r2SCAN+rVV10 run on a-LaAlO3, reaction Al-O + CH3OH → Al-OCH3 + H-O of one molecule with one Al-O bond, at one 1.78 Å bond picked for a low transition state and for a low product, with the attacked Al bonded to 4 O, and the leaving O to 3 Al and 1 La at angles of 91°, 92° and 175° to the bond (remark: a learned potential made the glass) finished: zero-point shift in the energy of the molecular precursor state at the bond (free gas and empty glass as reference) = 0.14 eV
HSE06 on r2SCAN geometries run on amorphous In-Ga-Zn oxide (In:Ga:Zn = 1:3:2), Ga atom (bonded to 4 O at 1.81 to 1.88 Å) (the 3rd highest in coupling of 3 such), defect-free, quenched sample 6 (remark: such values missed their lab check; a learned potential made the glass) finished: quadrupole interaction constant C_Q of the ⁷¹Ga nucleus = 12.0 MHz
BEEF-vdW on rev-vdW-DF2 geometries run on unmodified nickel (111), ordered monolayer of the thiol C12H23F3S (R-SH → RS* + ½ H2, R = 12,12,12-trifluorododecyl), 4.81 molecules/nm², 1 per cell (remark: not checked against measurements) finished: SAM formation energy per molecule vs the unfunctionalized surface and gas-phase precursor (negative if exothermic) = -1.95 eV, bare-substrate work function = 5.28 eV
HSE06-D3(BJ)//r2SCAN+rVV10 run on bare MnO(100), reaction Mn* + SiCl4(g) → [1 Si in Mn's place, with 2 Cl adsorbed]* + MnCl2(g) at a top Mn atom (originally bonded to 5 O), 1.35 nm² cell (remark: not checked against measurements) finished: reaction energy for the conversion step = -2.17 eV
r2SCAN with HSE06 band edges run on inverse spinel Zn2SnO4 (space group P4_122, no. 91), Er replacing Sn, chemical potentials referenced to the elemental phases (remark: the guest's 4f shell is frozen; not checked against measurements) finished: formation energy with the Fermi level at midgap = -2.69 eV, thermodynamically stable charge state at E_F = E_VBM + E_g/2 = -1 e
r2SCAN+rVV10 run on β-Si3N4(0001) with surface densities of 6.0 nm⁻² for OH and 6.0 nm⁻² for NH, band of the symmetric Hf-N stretch of N bonded to two C and Hf (mixed with the rock of CH3 bonded to N; symmetric N-C stretch of CH3 bonded to N; one mode per cell) at the reacting site after the step O-H* + Hf(NMe2)4 → O-Hf(NMe2)3* + HNMe2, 1.5 nm² surface cell (remark: such values missed their lab check in r2SCAN+rVV10; the product may have lower forms; less sure, as it couples to atoms that were held) finished: harmonic wavenumber = 537 cm-1, harmonic frequency ω of the deuterated analog (D for H) = 476 cm-1
transition-state theory on ωB97M-V//r2SCAN+rVV10 run on amorphous SiO2 surface with an OH density of 4.1 nm⁻², etch step (*O)3Si(OH) + HF(g) → (*O)3SiF + H2O(g) (HF replacing OH), Si site, starting Si-O bonds (Å): 1.60, 1.63, 1.64, 1.64, cell 1.45 nm² (remark: r2SCAN+rVV10 missed its lab check on barriers; one patch of a glass that a learned potential made; one site of one small amorphous model; the surface is metastable, as it has a lower form) finished: log10 of the surface reaction rate constant in s⁻¹ at 25 °C, from the adsorbed state = -10.2, log10 of the surface reaction rate constant in s⁻¹ at 250 °C, from the adsorbed state = -0.5, log10 of the surface reaction rate constant in s⁻¹ at 600 °C, from the adsorbed state = 4.6
r²SCAN run on Si vacancy near the SiO2/Si0.5Ge0.5(001) interface (Si0.5Ge0.5 strained to Si), at a depth of 7.9 Å in the Si0.5Ge0.5 from interface 1, with 2 Ge + 2 Si as nearest neighbors (remark: one site in one model; one charge is only metastable; the defect moves or rebonds away from this site; the same calculation in HSE06 missed its lab check) finished: (-2/-3) charge transition level above the VBM of Si0.5Ge0.5 = 0.80 eV
r2SCAN+rVV10 run on a-Ga2O3, reaction Ga-O + NH3 → Ga-NH2 + H-O of one molecule with one Ga-O bond, unreacted host alone, one representative scissile bond (1.84 Å), target Ga centre bound to 4 O, leaving-group O bound to 3 Ga at 114° and 114° to the scissile bond (remark: a learned potential made the glass) finished: partial charge of the attacked gallium from Bader analysis = 1.93 e, Bader charge on the leaving O atom = -1.30 e
DD-RSH-CAM run on α-NbO2, Ag at an interstitial site (Ag_i) (remark: this charge state isn't settled) finished: d_NN(Ag–O) at q = +3 = 2.15 Å, d_NN(Ag–O) at q = +1 = 2.11 Å, d_NN(Ag–O) at q = -1 = 2.16 Å
GGA-PBEsol run on WAl5 (space group P6_322, hexagonal), C at an interstitial site paired with the Al vacancy (C_i–V_Al), Al vacancy on the 2d site (remark: not checked against measurements) finished: formation energy relative to the most stable C site in the extreme Al-rich limit, where a native defect has zero formation energy = 1.61 eV, formation energy relative to the most stable C site in the extreme W-rich limit, where a native defect has zero formation energy = 1.12 eV, ΔE_f relative to the most stable C site (midpoint chemical potentials) = 1.37 eV
r²SCAN run on Nb (space group Im-3m, cubic), under (110)[001] shear, all other stress components relaxed (remark: the structure may change to another form before the highest stress) finished: strain normal to the shear plane at 3% shear strain = -0.8 %, strain normal to the shear plane at 3.5% shear strain = -1.0 %, strain normal to the shear plane at 7% shear strain = -1.2 %, strain normal to the shear plane at 10.5% shear strain = -0.7 %, strain normal to the shear plane at 14% shear strain = 0.1 %, strain normal to the shear plane at 17.5% shear strain = 0.9 %
G0W0 from r2SCAN + r2SCAN relaxation energies run on luzonite Ga0.75Al0.25As, Re substitutional on Ga (Re_Ga), alloy with an ordered atomic arrangement (remark: spin-orbit coupling matters here, and is left out; less sure for a partly filled d or f shell; not converged with the cell's size; not checked against measurements) finished: (0/1+) charge transition level above the VBM = 0.54 eV
ωB97M-V/C-PCM//B3LYP-D4 with no outer waters and a literature proton hydration energy run on aqueous half-reaction [Ti(NH3)(H2O)6]⁴⁺ + e⁻ ⇌ [Ti(NH3)(H2O)5]³⁺ + H2O (remark: the same calculation in ωB97M-V/SMD missed its lab check) finished: standard potential E° vs. SHE = 3.19 V
r2SCAN ΔSCF run on amorphous In-Ga-Zn oxide (In:Ga:Zn = 2:1:3), O atom (neighbours Zn at 1.86 Å (which has 3 O), Zn at 1.97 Å (4 O), Zn at 2.05 Å (3 O), Zn at 2.07 Å (4 O); 2.51 Å from the defect) at an O vacancy holding two H (charge 0; as two H on metals; the missing O was bonded to 2 In and 2 Zn; nearest metals In at 2.2 Å, In at 2.2 Å, Zn at 2.4 Å, Zn at 3.1 Å and Zn at 3.1 Å) (remark: not checked against measurements; a learned potential made the glass) finished: core-electron binding energy shift ΔCEBE of O 1s from the O mean in the defect-free film = -0.22 eV
r2SCAN+rVV10 run on one NO molecule on suspended single-layer hexagonal BN with a 10-atom vacancy of two fused hexagonal rings, each of the 8 rim atoms bearing one H, the relaxed defect's two sides differ, and one is called the upper, in its physisorption well on the way out below finished: N-O bond length in the molecule = 1.157 Å, displacement of the most displaced sheet atom = 0.16 Å, M_tot (spin) = 1 μ_B